Simulation summary

Mo4SSeTe6 (space group Pm), +0.5% uniaxial strain along [010] / HSE06@PBE / calculated band gap 0.87 eV
antiperovskite Fe3GaC, non-spin-polarized / AM05 / calculated band gap 0.00 eV